Computed values

compound, symmetry, system, method, remark, result
AlN, P63mc, "ordered alloy with Sn on 1 of 8 Al sites, wurtzite structure, neutral Al7SnN8 cell of symmetry Cm", r2SCAN, good to about 1 Å³, ΔV per Sn atom vs. the undoped host 11.7 Å3
gaseous ReO3F, -, name: fluorotrioxorhenium, binary-encounter-Bethe (BEB) theory on G0W0 levels//ωB97X-D3(BJ), not checked against measurements, Maxwellian electron-impact ionization rate coefficient at T_e = 2 eV 5.6e-17 m³/s; Maxwellian electron-impact ionization rate coefficient at T_e = 3 eV 7.4e-16 m³/s; Maxwellian electron-impact ionization rate coefficient at T_e = 5 eV 6.9e-15 m³/s; Maxwellian electron-impact ionization rate coefficient at T_e = 10 eV 4.7e-14 m³/s
interstitial H in amorphous In-Ga-Zn oxide (In:Ga:Zn = 2:1:1), -, 171-atom sample no. 4, HISS + transition-state theory with r2SCAN prefactors, "a learned potential made the glass; the activation energy is too high, to judge by measurements", base-10 logarithm of the defect diffusivity in cm²/s at 100 °C in the +1 charge state -18.7; base-10 logarithm of the defect diffusivity in cm²/s at 200 °C in the +1 charge state -15.2; base-10 logarithm of the defect diffusivity in cm²/s at 300 °C in the +1 charge state -12.9
rutile GeO₂, -, "F_O-N_O associate, q = 0, C2v", PBEsol at r2SCAN's lattice, -, mean N–Ge distance (defect N to 3 Ge neighbours) 1.819 Å; length of the shortest F–Ge bond at the defect center 1.980 Å
wurtzite GaN, No. 186, "B_Ga-Fe_Ga associate, charge -1, spin 2, about C1 symmetry, nucleus: Ga with 4 N at 1.91 to 2.00 Å, 3.09 Å from the atom with the most spin", PBEsol on HSE06 geometries, -, ⁶⁹Ga quadrupole coupling constant -15.3 MHz; atomic spin population (Voronoi partitioning) 0.007 electrons
Sn diffusion along the Σ5 (210)[001] symmetric tilt grain boundary in fcc Ir, -, -, RPBE, the same calculation in r2SCAN missed its lab check, "Q along [001] (formation + migration) 2.61 eV; Q along [12̄0] (formation + migration) 2.87 eV; activation energy difference relative to bulk diffusion, along the easiest direction -1.01 eV; Q_gb,min − Q_bulk + E_seg -2.04 eV"
(001) face of bare monoclinic ZrO₂, -, "ordered monolayer of the amine C18H39N (R-NH2 → RNH2*, R = octadecyl), 2-molecule cell, 2.48 molecules/nm²", r2SCAN+rVV10 on rev-vdW-DF2 geometries, not checked against measurements; the surface may rebuild to a lower form; includes a rearrangement of the surface, "per-molecule reaction energy ΔE_r (from the uncoated surface and gaseous reactant, ΔE_r < 0 favorable) -2.97 eV"
amorphous ternary oxide containing indium and gallium in a mole ratio of 1 to 1, -, "Ga atom (bonded to 5 O; 2.06 Å from the defect) at an O vacancy (charge +2; the missing O was bonded to 1 In and 2 Ga; nearest metals Ga at 2.1 Å, In at 2.3 Å, Ga at 2.4 Å, Ga at 3.0 Å and In at 3.5 Å)", LAK on r2SCAN geometries, such values missed their lab check; a learned potential made the glass, quadrupole interaction constant C_Q of the ⁷¹Ga nucleus 12.2 MHz
"clean NiSi(010) (Pnma setting, b the shortest axis)", -, "I atom (bonded to Ti, and to Ni of the surface; one of 2 alike) of intact adsorbed TiI4, areal coverage of 0.89 per square nanometer", r2SCAN on r2SCAN+rVV10 geometries, "the thin slab distorts; the surface is metastable, as it has a lower form; partly dissociated, with a bond stretched by over 18%; at best metastable, as a reacted form is lower", "ground-state Bader charge of I -0.43 e; Bader charge of I with the core hole (hole charge included) 0.01 e; ΔN_Bader of the adsorbate (core-hole state minus ground state, overestimates charge transfer) 0.75; initial-state I 3d5/2 CLS range over like atoms (max − min) 0.21 eV"
"Si(100)-(2×1), with one H on each dimer atom", -, "gain peak (mostly the antisymmetric N-C stretch of CH2 bonded to C and N; the higher in wavenumber of 2 such) in the infrared difference spectrum (after less before, reacting groups only, field normal to the surface, 20 cm-1 line width) of the step Si-H* + Hf(NEt2)4 → Si-Hf(NEt2)3* + HNEt2, 1.2 nm² cell", r2SCAN+rVV10, not checked against measurements; the product may have lower forms, increase in infrared intensity per cell (equivalent single line of the same height) 34 km/mol
Al_In point defect close to the interface of amorphous Al₂O₃ on amorphous In₃GaZn₂O₈, -, "interface 1, depth 0.1 Å into a-Al₂O₃, 5 oxygen neighbors", HISS, one site in one model; a metastable level in HSE06; involves a charge at which the stack's own anions bond to each other; the same calculation in HSE06 missed its lab check, "ε(+2/+1) − E_VBM, a-In₃GaZn₂O₈ 1.81 eV"
α-quartz SiO₂, -, "Ga_Si-Mg_Si associate, charge state -1", r2SCAN, such values missed their lab check, "initial-state chemical shift of the silicon 2p binding energy for one atom 4.6 Å from the centre of the defect, referenced to the perfect lattice -1.56 eV; initial-state chemical shift of the oxygen 1s binding energy for one atom 4.6 Å from the centre of the defect, referenced to the perfect lattice -0.92 eV"
aqueous-phase reaction of F⁻ with SiH₂(SiH₃)-SiH₃ (Si cluster model) that breaks the Si-Si bond, -, "1 M etchant, no further explicit water, associative path", ωB97M-V/SMD//B3LYP-D4, "this method missed its lab check; no saddle was found, so a constrained structure stands in for it; with so few waters the separated reactants lie too high, so the etchant seems too reactive", TS1 electronic energy relative to the free reactants (Si-F bond forms) -28.7 kJ mol⁻¹; electronic energy of TS2 (Si–Si bond cleavage) relative to separated reactants 3.9 kJ mol⁻¹
β-Si₃N₄(0001) surface with 6.0 NH₂/nm² and 6.0 NH/nm², -, "reaction N-SiH(NH2)(NMe2)* + NH3 → N-SiH(NH2)2* + HNMe2 (co-reactant's ligand exchange; following N-H* + SiH(NMe2)3 → N-SiH(NMe2)2* + HNMe2 and then N-SiH(NMe2)2* + NH3 → N-SiH(NH2)(NMe2)* + HNMe2; the grafted Si is bonded to one NH of the surface), cell area 1.50 nm²", r2SCAN+rVV10, -, "post-step minus pre-step surface dipole moment per cell (outward positive, any released gas excluded) 0.20 e Å"
"O_i near the SiO₂/Si₀.₇₅Ge₀.₂₅(001) interface, Si₀.₇₅Ge₀.₂₅ strained to Si", -, "d = 1.9 Å into a-SiO₂ (interface 1), coordination 1 Ge + 2 Si for charge +1 and 2 Si for charge -2", HSE06, one site in one model; its depth differs with its charge; this method missed its lab check, effective Hubbard correlation energy U of the defect at charge 0 3.76 eV
"La,H-codoped t-HfO₂ (P42/nmc) with 6.25% La on the cation sublattice and 3.12% H on the anion sublattice", -, "stress-free, Hf₃₀La₂O₆₂H₂ SQS supercell, one configuration", HSE06 on r2SCAN+rVV10 geometries, "not checked against measurements; the tetragonal cell is distorted, and is tetragonal only on average", calculated E_gap (counting any defect levels) 5.61 eV
ZrHfO₄, No. 7, "F_O-La_Hf associate, polar orthorhombic phase, Hf and Zr in alternate (001) planes, charge -1, spin 1/2, on the O site with 1 Hf and 2 Zr at a mean 2.11 Å, about C1 symmetry, nucleus: Zr with 7 O at 2.07 to 2.21 Å, 3.31 Å from the atom with the most spin", PBEsol on HSE06 geometries, "hardly checked against measurements for such a metal; the orbital term is left out, and may be large; the isotropic part lacks core polarization", anisotropic component (A∥ − A_iso)/2 of the ⁹¹Zr hyperfine tensor -4.43 MHz
zincblende InP, No. 216, "O_P-Sn_In associate, most favourable atomic arrangement for each defect charge", r2SCAN, the pair may not be bound, "minimum eigenvalue of the elastic dipole tensor P(q = +2), electron chemical potential at the VBM (positive for a defect that expands the host) -5.6 eV; intermediate principal double-force moment of the defect (elastic dipole, positive = expansive), charge +2, Fermi level at the top of the valence band -5.4 eV; P_max(q = +2, E_F = E_VBM), largest eigenvalue of the elastic dipole tensor (positive = expansion) 1.4 eV"
monoclinic HfO₂, -, "point defect Lu_Hf, charge -1, atom: Hf with 7 O at 2.03 to 2.25 Å, 3.3 Å from the defect", PBEsol ΔSCF on r2SCAN geometries, "such values missed their lab check, which had only other elements; the frozen core may make Hf's shifts 10 to 20% too large", "E_B(Hf 4f) − E_B(Hf 4f, perfect crystal) -0.29 eV"
amorphous Ga2O3, -, "Ga atom (bonded to 4 O; to 5 O without the defect; 2.55 Å from the defect) at an O vacancy holding one H (charge -1; as H on metal; the missing O was bonded to 3 Ga; nearest metals Ga at 1.9 Å, Ga at 1.9 Å, Ga at 2.0 Å, Ga at 2.6 Å and Ga at 3.2 Å)", HSE06 on r2SCAN geometries, such values missed their lab check; a learned potential made the glass; metals trap two of the electrons, quadrupole interaction constant C_Q of the ⁷¹Ga nucleus 14.4 MHz
V2AlC, P63/mmc, "B trapped at a vacancy of Al, B next to 6 V and 6 Al, including the vacancy's formation, B taken from B2H6 with release of H2, removed Al referred to the pure element", r2SCAN+rVV10 on rescaled r2SCAN geometries, not checked against measurements, energy of solution ΔE_sol (ZPE not included) 2.23 eV; energy of solution corrected for zero-point vibrations using r2SCAN frequencies 1.82 eV
amorphous ternary oxide containing indium and zinc in a mole ratio of 2 to 1, -, "In atom (bonded to 6 O at 2.13 to 2.27 Å), quenched structure 4, no defects", r2SCAN, "such values missed their lab check, which had only other elements; a learned potential made the glass", ¹¹⁵In NQCC (C_Q) 192 MHz; quadrupolar asymmetry parameter η_Q 0.36
amorphous In-Ga oxide (In:Ga = 2:1), -, "In atom (bonded to 6 O; 3.78 Å from the defect) at an O vacancy (charge +2; the missing O was bonded to 3 In; nearest metals In at 1.8 Å, In at 2.1 Å, In at 2.5 Å, In at 3.3 Å and Ga at 3.3 Å)", LAK on r2SCAN geometries, "such values missed their lab check, which had only other elements; a learned potential made the glass; includes a lasting rearrangement of the glass; the sign means little, as η is near 1", ¹¹⁵In NQCC (C_Q) -111 MHz
B3 AlAs, -, "Si_Al-Va_Al associate, charge -2, atom: As with 1 Si at 2.33 Å and 2 Al at 2.46 Å, 2.3 Å from the defect", r2SCAN ΔSCF, such values missed their lab check; one k-point can split like atoms by about 0.3 eV, "E_B(As 3d) − E_B(As 3d, perfect crystal) -0.87 eV; initial-state As 3d binding-energy shift with respect to the pristine crystal -0.80 eV; final-state contribution to the As 3d core-level shift relative to the perfect crystal -0.07 eV"